Task: estimate the r2SCAN result for Cl interstitial in amorphous InGaZnO₄ (charge -1, as a chloride ion, with Cl bonded to Zn at 2.42 Å, In at 2.95 Å, In at 2.96 Å) (remark: a learned potential made the glass).
Answer: largest harmonic vibrational wavenumber with only the defect atoms free to move 247 cm-1 and Bader effective charge of that Cl -0.71 e